Simulation summary

When Ti6AuSn [Pm-3] is calculated with r2SCAN, the net spin moment is 0.00 Bohr magnetons per atom.
When orthorhombic RuTaO<sub>4</sub> [Cmmm, no. 65] is calculated with r2SCAN (remark: the magnetic order is undecided), the maximum atomic magnetic moment μ<sub>max</sub> is 0.67 Bohr magnetons, the J<sub>s</sub> is 0.18 T, the magnitude of the spin polarisation of the Fermi-level density of states is 80 % and the energy by which FM order is favored over the best competing order is 1 meV per magnetic atom.
We ran HSEsol on Ti3GeO8 [Immm] and found that its net spin moment is 0.00 Bohr magnetons per atom.
When Pr<sub>2</sub>Zr<sub>2</sub>O<sub>7</sub> pyrochlore is calculated with DD-RSH-CAM (remark: 4f levels left out), the computed DD-RSH-CAM E<sub>g</sub>(min. direct) − E<sub>g</sub>(fundamental) is 0.09 eV.
We ran RPBE on Ni3RhGe4 [P21/m] (remark: on (012)) and found that its double-layer capacitance (RPBE) is 16.1 μF/cm² and its zero-charge potential calculated with the RPBE functional is -0.21 V.
We ran HSE06 on InAsSe [Pbam] and found that its computed bandgap energy is 1.24 eV.
When orthorhombic Mg<sub>4</sub>Mo<sub>3</sub>O<sub>12</sub>(001) [Pnma, no. 62] is calculated with r2SCAN+U, the adsorption energy E<sub>ads</sub> of H<sub>2</sub>O on a surface metal or metalloid cation is -1.35 eV, the adsorption energy E<sub>ads</sub> of CO on a surface metal or metalloid cation is -0.51 eV and the relative energy of adsorption ΔE<sub>ad</sub>(CO) − ΔE<sub>ad</sub>(H<sub>2</sub>O) at a surface metal or metalloid ion is 0.84 eV.
We ran the study of doping limits (r2SCAN+rVV10, against HSE06's band edges) on monoclinic Y<sub>4</sub>N<sub>2</sub>Te<sub>2</sub>S [C2/m, no. 12] and found that its n-type doping limit below the conduction band minimum is -1.07 eV, its p-type pinning energy relative to the VBM is 0.58 eV and its lesser of the p-type doping limit above E<sub>V</sub> and the n-type doping limit below E<sub>C</sub> is -1.07 eV.
We ran r2SCAN+U+rVV10 on the (110) surface of antipovite (Cu<sub>5</sub>O<sub>2</sub>(PO<sub>4</sub>)<sub>2</sub>) and found that its surface energy is 0.87 J/m^2.
We ran HSE06+D3 on orthorhombic RuW<sub>17</sub>Se<sub>36</sub> [Amm2, no. 38] and found that its computed bandgap energy is 0.94 eV.
When triclinic Ba<sub>24</sub>TiMo<sub>7</sub>O<sub>48</sub> [P1, no. 1] is calculated with r2SCAN, the bulk modulus B is 91 GPa.
We ran r2SCAN+rVV10 on monoclinic Ga(NO<sub>2</sub>)(NO<sub>3</sub>)<sub>4</sub> [C2, no. 5] and found that its ΔH<sub>f</sub> is -0.46 eV/atom.
When trigonal LaGaTeO<sub>6</sub> [P-31c, no. 163] is calculated with DD-RSH-CAM with spin-orbit coupling, the computed DD-RSH-CAM E<sub>g</sub>(min. direct) − E<sub>g</sub>(fundamental) is 0.06 eV.
When orthorhombic Cs<sub>12</sub>Ir<sub>3</sub>MoF<sub>28</sub> [Immm, no. 71] is calculated with r2SCAN (remark: the magnetic order is undecided), the maximum atomic magnetic moment μ<sub>max</sub> is 0.88 Bohr magnetons, the J<sub>s</sub> is 0.00 T and the energy by which FM order is favored over the best competing order is -3 meV per magnetic atom.
We ran r2SCAN on tetragonal NaPt<sub>4</sub>Ga<sub>2</sub>(211) [P4<sub>2</sub>/mnm, no. 136] and found that its surface energy is 1.28 J/m^2.
We ran derived from HSE06, and from the study of doping limits (r2SCAN, against HSE06's band edges) on orthorhombic CuGePS [Pca2<sub>1</sub>, no. 29] and found that its energy span from the hole-doping limit to the electron-doping limit is 1.64 eV.